Relaxed structures from a DFT study of CCCHC(CF2)O adsorbed on Al/Cu-terminated θ-CuAl2(101)

They can include metastable forms and reference structures, such as a clean host or a free molecule. Learned potentials proposed many of the starting structures, and made any amorphous part.

A slab (Al48C5Cu24F2HO), relaxed in rev-vdW-DF2 with the first 30 atoms held:
81
Lattice="12.0884 0 0 -3.0221 11.6434 0 0 0 22.5" pbc="T T F"
Al 3.979 2.763 6
Al 10.023 2.763 6
Al 0.957 6.644 6
Al 7.001 6.644 6
Al -2.065 10.525 6
Al 3.979 10.525 6
Cu 0 1.254 6.348
Cu 6.044 1.254 6.348
Cu 3.022 5.135 6.348
Cu 9.066 5.135 6.348
Cu 0 9.016 6.348
Cu 6.044 9.016 6.348
Al 0.957 3.626 6.696
Al 7.001 3.626 6.696
Al 3.979 7.507 6.696
Al 10.023 7.507 6.696
Al 0.957 11.388 6.696
Al 7.001 11.388 6.696
Al 2.065 1.235 7.896
Al 8.11 1.235 7.896
Al -0.957 5.116 7.896
Al 5.088 5.116 7.896
Al 2.065 8.997 7.896
Al 8.11 8.997 7.896
Cu 3.022 3.607 8.244
Cu 9.066 3.607 8.244
Cu 0 7.488 8.244
Cu 6.044 7.488 8.244
Cu 3.022 11.369 8.244
Cu 9.066 11.369 8.244
Al 5.091 2.095 8.584
Al 11.106 2.089 8.579
Al 8.111 5.95 8.626
Al 2.038 5.954 8.554
Al 5.028 9.835 8.621
Al -0.96 9.87 8.581
Al 0.971 3.55 9.725
Al 10.01 7.456 9.738
Al 7.019 3.557 9.762
Al 3.965 7.447 9.785
Al 7.015 11.333 9.752
Al 0.958 11.364 9.759
Cu 9.063 2.047 10.136
Cu 3.033 2.057 10.134
Cu 6.05 5.934 10.15
Cu 9.081 9.819 10.148
Cu -0.021 5.913 10.154
Cu 2.937 9.805 10.22
Al 6.997 0.513 10.509
Al 0.994 0.56 10.46
Al 4.115 4.312 10.456
Al 10.049 4.403 10.537
Al 0.921 8.261 10.456
Al 6.951 8.287 10.481
Al 2.127 5.755 11.462
Al 11.098 2.002 11.642
Al 5.073 1.994 11.697
Al 8.128 5.886 11.703
Al 5.016 9.796 11.658
Al -1.244 10.016 11.943
Cu 9.101 0.438 12.022
Cu 3.056 0.511 12.044
Cu 0.077 4.291 12.009
Cu 6.127 4.301 12.044
Cu 8.954 8.193 11.993
Cu 3.049 8.117 12.114
Al 7.762 2.529 12.346
Al 4.739 6.353 12.346
Al -1.016 6.924 12.308
C 0.085 8.6 12.28
Al 1.701 2.532 12.377
Al 7.695 10.298 12.368
Al 1.677 10.416 12.435
C 1.171 8.649 13.255
O -0.394 6.116 13.769
C 1.435 7.738 14.255
C 0.66 6.536 14.528
H 2.273 7.913 14.933
C 1.016 5.737 15.569
F 0.405 4.604 15.873
F 2.023 5.985 16.4

A slab (Al48C5Cu24F2HO), relaxed in rev-vdW-DF2 with the first 30 atoms held:
81
Lattice="12.0884 0 0 -3.0221 11.6434 0 0 0 22.5" pbc="T T F"
Al 3.979 2.763 6
Al 10.023 2.763 6
Al 0.957 6.644 6
Al 7.001 6.644 6
Al -2.065 10.525 6
Al 3.979 10.525 6
Cu 0 1.254 6.348
Cu 6.044 1.254 6.348
Cu 3.022 5.135 6.348
Cu 9.066 5.135 6.348
Cu 0 9.016 6.348
Cu 6.044 9.016 6.348
Al 0.957 3.626 6.696
Al 7.001 3.626 6.696
Al 3.979 7.507 6.696
Al 10.023 7.507 6.696
Al 0.957 11.388 6.696
Al 7.001 11.388 6.696
Al 2.065 1.235 7.896
Al 8.11 1.235 7.896
Al -0.957 5.116 7.896
Al 5.088 5.116 7.896
Al 2.065 8.997 7.896
Al 8.11 8.997 7.896
Cu 3.022 3.607 8.244
Cu 9.066 3.607 8.244
Cu 0 7.488 8.244
Cu 6.044 7.488 8.244
Cu 3.022 11.369 8.244
Cu 9.066 11.369 8.244
Al 5.063 2.093 8.583
Al 11.097 2.081 8.604
Al 2.04 5.966 8.575
Al 8.118 5.96 8.605
Al -0.957 9.842 8.62
Al 5.078 9.843 8.565
Al 3.973 7.448 9.725
Al 10.042 7.46 9.743
Al 6.997 3.548 9.791
Al 0.973 3.563 9.762
Al 0.945 11.33 9.79
Al 6.995 11.331 9.773
Cu 0.001 5.939 10.123
Cu 6.049 5.938 10.108
Cu 3.017 9.809 10.112
Cu 9.062 9.821 10.147
Cu 9.058 2.035 10.216
Cu 3.014 2.053 10.181
Al 7.114 8.195 10.448
Al 6.945 0.56 10.51
Al 4.002 4.437 10.492
Al 10.068 4.376 10.487
Al 0.958 8.316 10.516
Al 0.792 0.565 10.567
Al 2.049 5.954 11.633
Al 5.085 9.564 11.562
Al 8.093 5.877 11.703
Al -0.955 9.759 11.683
Al 4.878 2.215 11.93
Cu 9.048 0.217 12.019
Cu 2.925 0.405 12.013
Al 10.913 2.195 12.041
Cu 0.102 4.381 12.011
Cu 6.063 4.431 12.029
Cu 9.135 8.163 12.031
Cu 3.005 8.274 12.037
Al -1.25 6.468 12.332
Al 4.713 6.514 12.323
Al 7.756 10.196 12.344
Al 2.101 10.734 12.338
C 6.182 0.787 12.445
Al 1.598 2.499 12.395
Al 8.133 3.062 12.412
C 7.376 1.306 13.062
O 9.695 2.652 13.531
C 8.217 0.803 14.059
C 9.355 1.64 14.432
H 4.946 11.59 14.697
C 10.103 1.488 15.54
F 11.163 2.226 15.842
F 9.882 0.547 16.453

A slab (Al48C5Cu24F2HO), relaxed in rev-vdW-DF2 with the first 30 atoms held:
81
Lattice="12.0884 0 0 -3.0221 11.6434 0 0 0 22.5" pbc="T T F"
Al 3.979 2.763 6
Al 10.023 2.763 6
Al 0.957 6.644 6
Al 7.001 6.644 6
Al -2.065 10.525 6
Al 3.979 10.525 6
Cu 0 1.254 6.348
Cu 6.044 1.254 6.348
Cu 3.022 5.135 6.348
Cu 9.066 5.135 6.348
Cu 0 9.016 6.348
Cu 6.044 9.016 6.348
Al 0.957 3.626 6.696
Al 7.001 3.626 6.696
Al 3.979 7.507 6.696
Al 10.023 7.507 6.696
Al 0.957 11.388 6.696
Al 7.001 11.388 6.696
Al 2.065 1.235 7.896
Al 8.11 1.235 7.896
Al -0.957 5.116 7.896
Al 5.088 5.116 7.896
Al 2.065 8.997 7.896
Al 8.11 8.997 7.896
Cu 3.022 3.607 8.244
Cu 9.066 3.607 8.244
Cu 0 7.488 8.244
Cu 6.044 7.488 8.244
Cu 3.022 11.369 8.244
Cu 9.066 11.369 8.244
Al 5.072 2.082 8.586
Al 11.114 2.088 8.587
Al 2.088 5.971 8.628
Al 8.069 5.957 8.591
Al -0.972 9.849 8.575
Al 5.063 9.84 8.603
Al 0.965 3.548 9.74
Al 7.03 3.576 9.742
Al 10.025 7.44 9.732
Al 0.943 11.346 9.744
Al 6.982 11.332 9.714
Al 4.004 7.49 9.766
Cu 3.004 2.045 10.144
Cu 9.054 2.047 10.129
Cu -0.001 5.908 10.11
Cu 2.962 9.828 10.135
Cu 9.068 9.818 10.146
Cu 6.035 5.944 10.245
Al 0.986 0.489 10.488
Al 7.021 0.493 10.477
Al 3.934 4.404 10.52
Al 9.964 4.406 10.543
Al 7.022 8.252 10.533
Al 0.784 8.351 10.557
Al 5.031 1.902 11.657
Al 11.058 2.041 11.657
Al 1.981 5.944 11.693
Al 5.068 9.778 11.66
Al 8.075 5.865 11.834
Cu 5.991 4.177 11.941
Cu 9.183 8.107 11.948
Cu 9.053 0.431 12.007
Cu 0.041 4.283 12.003
Cu 2.927 8.259 11.988
Cu 3.017 0.464 12.052
Al -1.191 9.94 12.141
Al 8.133 10.964 12.246
Al -1.214 6.386 12.323
Al 4.643 6.541 12.324
Al 7.675 2.448 12.37
Al 1.692 2.542 12.359
Al 1.652 10.368 12.362
C 9.22 9.692 13.407
O 7.524 5.911 13.575
C 8.418 8.748 13.819
C 6.846 6.866 14.17
C 5.409 6.535 14.331
C 7.324 8.153 14.431
F 5.198 5.28 14.878
F 4.732 7.434 15.122
H 6.74 8.766 15.126

A slab (Al48C5Cu24F2HO), relaxed in rev-vdW-DF2 with the first 30 atoms held:
81
Lattice="12.0884 0 0 -3.0221 11.6434 0 0 0 22.5" pbc="T T F"
Al 3.979 2.763 6
Al 10.023 2.763 6
Al 0.957 6.644 6
Al 7.001 6.644 6
Al -2.065 10.525 6
Al 3.979 10.525 6
Cu 0 1.254 6.348
Cu 6.044 1.254 6.348
Cu 3.022 5.135 6.348
Cu 9.066 5.135 6.348
Cu 0 9.016 6.348
Cu 6.044 9.016 6.348
Al 0.957 3.626 6.696
Al 7.001 3.626 6.696
Al 3.979 7.507 6.696
Al 10.023 7.507 6.696
Al 0.957 11.388 6.696
Al 7.001 11.388 6.696
Al 2.065 1.235 7.896
Al 8.11 1.235 7.896
Al -0.957 5.116 7.896
Al 5.088 5.116 7.896
Al 2.065 8.997 7.896
Al 8.11 8.997 7.896
Cu 3.022 3.607 8.244
Cu 9.066 3.607 8.244
Cu 0 7.488 8.244
Cu 6.044 7.488 8.244
Cu 3.022 11.369 8.244
Cu 9.066 11.369 8.244
Al 5.048 2.078 8.602
Al 11.117 2.093 8.583
Al 2.066 5.961 8.602
Al 8.081 5.966 8.583
Al 5.09 9.837 8.62
Al -0.955 9.85 8.575
Al 3.996 7.452 9.749
Al 10.019 7.452 9.729
Al 0.949 3.56 9.812
Al 7.017 3.564 9.761
Al 0.956 11.342 9.804
Al 7.003 11.326 9.785
Cu -0.008 5.949 10.105
Cu 6.037 5.933 10.134
Cu 3.014 9.81 10.148
Cu 9.071 9.803 10.105
Cu 2.979 2.054 10.22
Cu 9.082 2.054 10.17
Al 0.934 0.543 10.508
Al 6.983 0.497 10.499
Al 3.987 4.404 10.496
Al 10.018 4.454 10.492
Al 1.043 8.22 10.454
Al 7.005 8.312 10.52
Al 5.051 2.062 11.633
Al -0.954 9.626 11.583
Al 2.017 5.903 11.699
Al 8.065 5.952 11.658
Al 5.097 9.751 11.692
Al 10.963 2.209 11.886
Cu 9.016 0.396 12.019
Cu 6.116 4.34 12.018
Cu -0.015 4.447 12.021
Cu 3.087 8.17 12.033
Cu 9.06 8.275 12.034
Cu 3.07 0.332 12.094
Al 4.766 6.446 12.346
Al -1.347 6.517 12.329
Al 8.165 10.715 12.334
C 0.158 0.761 12.421
Al 7.696 2.502 12.378
Al 1.688 10.193 12.36
Al 2.04 3.144 12.551
C 1.308 1.331 13.066
O 3.239 3.038 13.905
C 2.146 0.886 14.098
C 3.129 1.864 14.574
H -1.065 11.632 14.698
C 3.929 1.624 15.642
F 4.828 2.474 16.113
F 3.912 0.489 16.339

A slab (Al48C5Cu24F2HO), relaxed in rev-vdW-DF2 with the first 30 atoms held:
81
Lattice="12.0884 0 0 -3.0221 11.6434 0 0 0 22.5" pbc="T T F"
Al 3.979 2.763 6
Al 10.023 2.763 6
Al 0.957 6.644 6
Al 7.001 6.644 6
Al -2.065 10.525 6
Al 3.979 10.525 6
Cu 0 1.254 6.348
Cu 6.044 1.254 6.348
Cu 3.022 5.135 6.348
Cu 9.066 5.135 6.348
Cu 0 9.016 6.348
Cu 6.044 9.016 6.348
Al 0.957 3.626 6.696
Al 7.001 3.626 6.696
Al 3.979 7.507 6.696
Al 10.023 7.507 6.696
Al 0.957 11.388 6.696
Al 7.001 11.388 6.696
Al 2.065 1.235 7.896
Al 8.11 1.235 7.896
Al -0.957 5.116 7.896
Al 5.088 5.116 7.896
Al 2.065 8.997 7.896
Al 8.11 8.997 7.896
Cu 3.022 3.607 8.244
Cu 9.066 3.607 8.244
Cu 0 7.488 8.244
Cu 6.044 7.488 8.244
Cu 3.022 11.369 8.244
Cu 9.066 11.369 8.244
Al 5.072 2.073 8.578
Al 11.119 2.082 8.566
Al 2.012 5.959 8.614
Al 8.057 5.957 8.619
Al -0.972 9.837 8.568
Al 5.089 9.865 8.555
Al 0.952 3.557 9.699
Al 3.971 7.458 9.749
Al 0.996 11.302 9.713
Al 7.011 11.335 9.744
Al 7.004 3.559 9.767
Al 10.029 7.451 9.75
Cu 3.034 1.993 10.114
Cu 9.061 2.065 10.14
Cu 3.062 9.847 10.104
Cu 9.06 9.79 10.113
Cu 5.895 5.89 10.22
Cu 0.011 5.992 10.321
Al 1.071 0.359 10.444
Al 1.001 8.361 10.395
Al 7.034 0.533 10.468
Al 10.014 4.396 10.509
Al 6.999 8.266 10.477
Al 3.844 4.296 10.641
Al 5.056 1.929 11.647
Al 11.134 1.869 11.55
Al 5.153 9.882 11.583
Al 7.987 5.902 11.653
Al -1.007 9.658 11.701
Cu -0.027 4.143 11.938
Cu 3.122 0.287 11.988
Cu 9.116 0.474 12.034
Cu 6.077 4.266 12.039
Cu 9.018 8.223 11.991
Cu 3.304 8.357 11.988
Al 1.738 2.265 12.216
Al 1.743 6.554 12.172
Al 7.782 10.361 12.338
Al 7.697 2.488 12.385
C 2.892 4.88 12.41
Al -1.539 6.407 12.433
Al 1.742 10.219 12.353
Al 4.443 6.227 12.501
C 1.964 4.074 13.08
O 0.953 6.728 13.789
C 0.894 4.362 14.022
C 0.355 5.638 14.23
C -1.105 5.866 14.436
H 0.383 3.525 14.502
F 10.316 4.75 14.897
F -1.369 6.887 15.32
